First-principles data

- gallium(III) antimonide (GaSb), Sn(Sb), charge state -1: DFT (PBEsol) (remark: the host's gap nearly or wholly closes in this functional) on-site force constant of Sn (in any direction) 9.6 eV/Å²